DFT results

## SnZnSe2, sheet
DFT (LDA) results
remark: doubtful
ionization energy: 5.43 eV

## ZrSnS₂Se₂, nanosheet, biaxial strain ε∥ = +3%
SCAN results
ionization energy: 6.44 eV

## ZrSe₂, nanosheet, uniaxially strained in-plane by +6%, normal to a shortest lattice vector, remaining dimensions unchanged
HSE06@PBE results
ionization energy: 6.03 eV

## BiSbSe₃, nanosheet
DFT (PBEsol) results
ionization energy: 5.68 eV

## Bi₂Sb₂SeTe₅, nanosheet, uniaxially strained by +3% along a shortest lattice vector, transverse dimensions unchanged
RPBE results
ionization energy: 5.17 eV

## MoSSe, nanosheet, biaxial strain ε∥ = +6%
DFT (PBEsol) results
remark: doubtful
ionization energy: 5.26 eV

## Bi2Sb2Te3Se3, sheet, +0.8% biaxial strain in its plane
DFT (PBEsol) results
ionization energy: 5.41 eV

## ordered WSe₁.₅Te₀.₅, nanosheet, in-plane uniaxial ε = +1.5%, ⊥ shortest lattice translation
DFT (r2SCAN) results
remark: doubtful
ionization energy: 5.41 eV